Simulation summary

compound & space group & case & functional & remark & isotropic part of the nitrogen-14 hyperfine tensor [MHz] & nitrogen-14 anisotropic hyperfine parameter (A∥ − a)/2 [MHz] \\
\hline
wurtzite AlN & P63mc & C on N's site next to Mg on Al's site, charge 0, spin 1, about Cs symmetry, nucleus: N with 3 Al at 1.84 to 1.87 Å and 1 Mg at 1.99 Å, 3.33 Å from the atom with the most spin, mean of 2 alike & r2SCAN on HSE06 geometries & the ground state is unsure; in a test radical the isotropic part was over 25% off the all-electron value & 2.16 & 1.34 \\
hexagonal boron nitride & - & complex formed by hydrogen in an interstitial position and silicon incorporated on the boron sublattice (H$_{i}$–Si$_{B}$), at the measured lattice, charge +1, spin 1/2, about Cs symmetry, nucleus: N with 3 B at 1.44 to 1.45 Å, 3.63 Å from the atom with the most spin, mean of 2 alike & r2SCAN on HSE06 geometries & this charge is never the stable one; in a test radical the isotropic part was over 25% off the all-electron value & 2.54 & 0.58 \\